crystal & system & theory & remark & result \\
\hline
I41/amd Mo2N (001)/I4/m Ta4N5 (001) stack & - & r²SCAN+rVV10 & - & ideal work of separation (W_sep) 4.31 J/m2; shortest distance across the interface 2.09 Å; work function difference (Mo2N minus Ta4N5) 0.85 eV \\
La on GaP(001) & - & DFT-r2SCAN & - & γ_int -3.21 J/m2 \\
R-3m PtCoO2(0001) on Pnna GeAsSe(001) & - & r²SCAN+rVV10 with HSE06 band edges & this method failed a lab check: a barrier's change between two metals on one substrate & electron barrier height 1.11 eV; hole barrier height 1.17 eV \\
monolayer PtSeTe stacked on monolayer Mo0.25W0.75Se2 & - & r²SCAN+rVV10 with HSE06 band edges & this method failed a lab check: barrier for holes & barrier height for holes going from Mo0.25W0.75Se2 to PtSeTe -0.457 eV \\
Fm-3m Cs2GeF6 (111)/P63/mmc InSe (0001) stack & - & r²SCAN+rVV10 & - & ideal work of separation (W_sep) 0.16 J/m2; shortest distance across the interface 3.54 Å; interface dipole -0.32 eV \\
R-3c Al2O3 (01-12)/Fm-3m TaC (100) stack & - & r²SCAN+rVV10 & an idealized interface; this method failed its lab check & inverse areal capacitance of the interface with ions free to relax -0.5 m²/F; ΔEOT (relaxed ions) -0.2 Å \\
monolayer WS2 stacked on monolayer GaSe & - & r²SCAN+rVV10 with HSE06 band edges & this method failed a lab check: barrier for holes & barrier height for holes going from GaSe to WS2 -0.504 eV \\
film of Co (0001) on rutile-type SiO2 (100) & - & r²SCAN+rVV10 with HSE06 band edges & - & electron barrier height 3.81 eV \\
H as an interstitial at the interface of TiN(111) on GaN(10-10) & 3.03×10¹⁴ per cm² & DFT-r2SCAN & a lone dopant may differ; an idealized interface; this method failed its lab check on Si and Ge & electron SBH 0.56 eV; Schottky barrier height to p-type material, φ_Bp 1.79 eV \\
SbTl on amorphous HfO2 & - & DFT-r2SCAN & a learned potential made the glass; this method failed a lab check: effective work function on HfO₂ & effective work function (EWF) 4.264 eV \\
Sn3Mo on top of ZrO2 & - & r²SCAN with HSE06 band edges & a learned potential made the glass; doubtful & hole barrier height 3.606 eV \\
Pnma GeSe (100)/I4/mmm Li2CN2 (101) stack & - & r²SCAN+rVV10 & - & ideal work of separation (W_sep) 0.35 J/m2; shortest distance across the interface 2.86 Å; interface dipole 0.43 eV \\